First-principles data

- α-cristobalite SiO$_2$ (101) with silanol number α$_{OH}$ = 4.9 nm⁻² (single silanols), C atom (bonded to H, 2 C and La; one of 15 alike) of intact adsorbed LaCp3, adsorbed at a surface density of 0.61 × 10¹⁴ per cm²: PBEsol ΔSCF on r2SCAN+rVV10 geometries (remark: not checked against measurements; less sure, as electrons probably drifted into a level that the hole pulls down) core-level C 1s binding-energy shift (relative to C bonded to H, 2 C and La in gaseous LaCp3) -0.52 eV